formula & symmetry & system & theory & remark & E_f [eV] \\
\hline
bismuth telluroiodide & P3m1, No. 156 & neutral Bi vacancy, relative to the pure elements, supercell of 27 atoms & MACE-MPA-0+D3(BJ) (machine-learned potential) & - & 2.45 \\
zirconium silicon sulfide & P4/nmm, No. 129 & neutral S vacancy, relative to the pure elements, supercell of 24 atoms & PBEsol & doubtful: it includes the strain energy of another functional's geometry & 3.50 \\
HfZr3O8 & Amm2, No. 38 & neutral O vacancy (site 4 of 6), relative to the pure elements, supercell of 24 atoms & SevenNet-l3i5 (machine-learned potential) & - & 6.02 \\
rhombohedral lanthanum oxyfluoride & - & neutral F vacancy, relative to the pure elements, supercell of 24 atoms & WC & doubtful: it includes the strain energy of another functional's geometry & 6.61 \\
Pt3NiSi4 & Pm, No. 6 & neutral Pt vacancy (site 3 of 3), relative to the pure elements, supercell of 32 atoms & PBE & doubtful: it includes the strain energy of another functional's geometry & 1.35 \\
Cs5RbCl6 & P-3m1, No. 164 & neutral Cs vacancy (site 1 of 3), relative to the pure elements, supercell of 36 atoms & MACE-MPA-0 (machine-learned potential) & - & 3.11 \\
iron & I4/mmm, No. 139 & neutral B interstitial defect, relative to the pure elements, supercell of 32 atoms & PBE & - & 0.52 \\
MgAl2S2Se2 & I41md & neutral Mg interstitial, 28-atom cell, from the pure elements & r2SCAN & doubtful: it includes the strain energy of another functional's geometry & 2.27 \\